Calculated properties

At the GGA-PBEsol level, Sn at the vanadium position in VW₂B₂ [P4/mbm] (sublattice concentration 1/6) shows an electronic DOS in a window of about ±0.4 eV centered on the Fermi energy of 0.436 states/eV per atom.

At the GGA-PBEsol level, a (110) film of CaLaPdAu (about 10 Å thick, with Ni for the outermost Au) shows an electron work function of 2.71 eV.

At the r²SCAN level, I at the Te position in AuSbTe₂ [Cmmm] (sublattice concentration 1/16) shows a unit-cell edge length a of 6.024 angstrom, a unit-cell parameter b of 8.487 angstrom, a c-axis lattice parameter of 4.288 angstrom, a mean dopant-site bond length (CN = 6) of 3.097 angstrom and a relative change in mean atomic volume of 1.261 %.

According to EV93, a (112̄0)-oriented surface of La₂RhAs₂ [P6₃/mmc] (8.5 Å thick film) has an electron work function of 3.14 eV.